According to rev-vdW-DF2//r2SCAN+rVV10, the reaction O-SiHCl2* + NH3 → O-SiCl2(NH2)* + H2 (co-reactant's ligand exchange; following O-H* + SiHCl3 → O-SiHCl2* + HCl; the grafted Si is bonded to one O of the surface) on α-cristobalite SiO2(101) surface with 4.9 single silanol groups/nm² (cell area 1.63 nm²) (remark: not checked against measurements) has a reactant E_ad (negative for exothermic adsorption) of -0.66 eV, an energy of reaction ΔE_r (reactants and products both separated) of -0.71 eV, an E(separated products) − E(separated reactants) at the best site found of -0.85 eV, a ΔE (separated reactants → adsorbed products, before desorption) of -0.80 eV and a desorption energy of the gaseous byproduct of 0.09 eV.
At the HSE06-D3(BJ)//r2SCAN+rVV10 with a ωB97M-V cluster correction level, the etch step Br(g) → Br (on the site's own Ge), with none of the surface's bonds parted (the first reaction of Br• near the Ge-Ge dimer bond of (*Ge)2(*GeCl)GeCl) on Ge(100)-(2×1) slab fully Cl-capped at the dimers, one Cl per dimer atom (1.28 nm² supercell) (remark: not checked against measurements; without the halogen atom's spin-orbit coupling) shows a binding energy of the reactant on the surface before reaction (negative if bound) of -0.14 eV.
According to RPBE//r2SCAN+rVV10, the reaction GeH3Cl(g) → GeH3* + Cl* (dissociative adsorption; the two halves go to facing atoms of two dimer rows) at whichever two nearby dimer atoms give the lowest path (bare Si and bare Si) on bare Si(001)-2×1 surface (2.36 nm² supercell) (remark: not checked against measurements) has a pre-reaction adsorption energy, negative when bound of 0.08 eV.
At the HSE06-D3(BJ)//r2SCAN+rVV10 level, the reaction N-Al(NH2)(OiPr)* + NH3 → N-Al(NH2)2* + iPrOH (co-reactant's ligand exchange; following N-H* + AlMe2(OiPr) → N-AlMe(OiPr)* + CH4 and then N-AlMe(OiPr)* + NH3 → N-Al(NH2)(OiPr)* + CH4; the grafted Al is bonded to one N and two NH2 of the surface) on β-Si3N4(0001) with respective NH2 and NH surface densities of 6.0 and 6.0 nm⁻² (cell area 1.50 nm²) (remark: not checked against measurements; includes a rearrangement of the surface; other bonds change too) shows a reactant E_ad (negative for exothermic adsorption) of -0.53 eV.